Simulation summary

| Formula | Space group | System | Theory | Remark | γ_surf [J/m^2] | lab value |
|---|---|---|---|---|---|---|
| C40 VSi2 | P6422 | (0001) surface, 8.5 Å film | DFT-r2SCAN | doubtful: it includes the strain energy of another functional's geometry | 2.10 | - |
| h-MgO | P6_3/mmc | (10-10) face, film thickness 18.1 Å | LAK | doubtful: it includes the strain energy of another functional's geometry | 1.26 | MgO (Fm-3m): mean surface energy = 1 J/m² (298 K, in vacuum or inert gas) |
| monoclinic Ti2SiGe | C2/m | (010) face, film thickness 7.3 Å | DFT-PBE | doubtful: it includes the strain energy of another functional's geometry | 1.51 | - |
| orthorhombic Ge2N2O | Cmc2_1 | (010) face, film thickness 8.7 Å | DFT-PBEsol | - | 1.61 | - |